DFT results

Crystal & Space group & Functional & Remark & Enthalpy of mixing ΔH$_{mix}$ from the P21/c end members PtI$_{2}$ and PtBr$_{2}$ [meV/atom] \\
\hline
Pt2IBr3 & P1 & WC & doubtful: it includes the strain energy of another functional's geometry & 4.680 \\